Computed values

| formula | space group | case | theory | remark | isotropic hyperfine coupling constant of ¹⁷⁷Hf [MHz] | axial part (A∥ − A_iso)/2 of the ¹⁷⁷Hf hyperfine tensor [MHz] |
|---|---|---|---|---|---|---|
| monoclinic HfO2 | P21/c | Nb on Hf's site next to Y on Hf's site, charge -1, spin 1/2, about C1 symmetry, nucleus: Hf with 7 O at 2.06 to 2.25 Å, 3.44 Å from the atom with the most spin | PBEsol on HSE06 geometries | hardly checked against measurements for such a metal; the isotropic part lacks core polarization | 12.0 | -0.23 |